Computed values

- BaSr$_2$FeO$_5$ [Immm]: SevenNet-l3i5 (machine-learned potential) lowest zone-center optical phonon frequency (negative if imaginary) 63.73 1/cm
- Sr$_6$N$_2$OF$_3$ [C2/m]: SevenNet-0 (machine-learned potential) lowest zone-center optical phonon frequency (negative if imaginary) 89.96 1/cm
- Sr$_4$Mg$_3$Al [P4/mmm]: SevenNet-0 (machine-learned potential) lowest zone-center optical phonon frequency (negative if imaginary) 43.99 1/cm
- Hf5TaRu6 [Immm]: PET-MAD-S 1.6 (machine-learned potential) lowest zone-center optical phonon frequency (negative if imaginary) 84.45 1/cm
- Cu$_2$Ge$_3$O$_8$ [C2/m]: MACE-MPA-0 (machine-learned potential) (remark: not the ground state) lowest zone-center optical phonon frequency (negative if imaginary) 96.80 1/cm
- Hf$_3$Ta$_2$Se$_{10}$ [C2/m]: rVV10 lowest zone-center optical phonon frequency (negative if imaginary) 32.73 1/cm
- BaZn$_2$Sb$_2$ [P4/nmm]: PET-OMat-S (machine-learned potential) lowest zone-center optical phonon frequency (negative if imaginary) 45.44 1/cm
- AsSeCl [P6$_3$mc]: LDA lowest zone-center optical phonon frequency (negative if imaginary) 27.58 1/cm
- Ni4Cu5 [I4/mmm]: MEAM (force field) lowest zone-center optical phonon frequency (negative if imaginary) 152.2 1/cm
- SrScIn [P4/nmm]: PBEsol lowest zone-center optical phonon frequency (negative if imaginary) 83.07 1/cm
- Mg3Y3Au2Ga [P-62m]: MACE-MPA-0 (machine-learned potential) lowest zone-center optical phonon frequency (negative if imaginary) 61.38 1/cm
- Co2Pd3 [R-3m]: PBEsol lowest zone-center optical phonon frequency (negative if imaginary) 63.95 1/cm
- La$_3$Pt$_3$P$_2$ [Cmcm]: PBEsol lowest zone-center optical phonon frequency (negative if imaginary) 35.71 1/cm
- Tl$_2$HgSiTe$_4$ [I$\bar{4}$2m]: PET-OMat-S (machine-learned potential) lowest zone-center optical phonon frequency (negative if imaginary) 15.71 1/cm
- LaRhPdGa$_2$ [P4/nmm]: PBEsol lowest zone-center optical phonon frequency (negative if imaginary) 54.44 1/cm
- Ba$_3$MgGe$_2$ [Ibam]: PBEsol lowest zone-center optical phonon frequency (negative if imaginary) 40.11 1/cm
- Ba$_2$Ag [Pnma]: PET-MAD-S 1.6 (machine-learned potential) lowest zone-center optical phonon frequency (negative if imaginary) 11.25 1/cm
- VCo$_5$ [Cmmm]: MACE-MPA-0 (machine-learned potential) lowest zone-center optical phonon frequency (negative if imaginary) 160.3 1/cm
- V$_4$Ru$_4$Ir$_5$ [I4/m]: PET-MAD-S 1.6 (machine-learned potential) lowest zone-center optical phonon frequency (negative if imaginary) 66.65 1/cm
- YCo$_4$Sn$_2$Ge$_4$ [I$\bar{4}$2m]: PET-OMat-S (machine-learned potential) lowest zone-center optical phonon frequency (negative if imaginary) 48.42 1/cm
- ScAu$_2$AgGa$_2$ [P$\bar{3}$m1]: PBEsol lowest zone-center optical phonon frequency (negative if imaginary) 34.79 1/cm
- ScTi4In5 [P4/mmm]: MACE-MPA-0 (machine-learned potential) lowest zone-center optical phonon frequency (negative if imaginary) 46.74 1/cm
- Ti$_6$CSb$_2$ [Fm$\bar{3}$m]: r2SCAN lowest zone-center optical phonon frequency (negative if imaginary) 102.4 1/cm
- Zr$_3$Ti$_2$Ag [P4/mmm]: EAM (force field) lowest zone-center optical phonon frequency (negative if imaginary) 72.37 1/cm
- ordered Cd$_{0.75}$Hg$_{0.25}$S$_{0.5}$Se$_{0.5}$ [R3m]: PET-MAD-S 1.6+D3(BJ) (machine-learned potential) lowest zone-center optical phonon frequency (negative if imaginary) 20.08 1/cm
- AgCu$_5$Zn$_4$ [P4/mmm]: SevenNet-0 (machine-learned potential) lowest zone-center optical phonon frequency (negative if imaginary) 48.61 1/cm
- MnFe$_3$ [I4/mmm]: PET-OMat-S (machine-learned potential) lowest zone-center optical phonon frequency (negative if imaginary) 187.5 1/cm
- TiTa$_4$Nb$_5$ [P4/mmm]: PBEsol lowest zone-center optical phonon frequency (negative if imaginary) 30.38 1/cm
- Ti$_3$Pt$_2$NiGe$_3$ [Imm2]: MACE-MPA-0 (machine-learned potential) lowest zone-center optical phonon frequency (negative if imaginary) 90.85 1/cm
- Cs$_4$BeP$_2$ [R$\bar{3}$m]: PET-MAD-S 1.6 (machine-learned potential) lowest zone-center optical phonon frequency (negative if imaginary) 33.47 1/cm
- Rh$_2$NiGe [Fm$\bar{3}$m]: PBEsol lowest zone-center optical phonon frequency (negative if imaginary) 148.0 1/cm
- CsMoTeO$_6$ [P312]: PBEsol lowest zone-center optical phonon frequency (negative if imaginary) 50.18 1/cm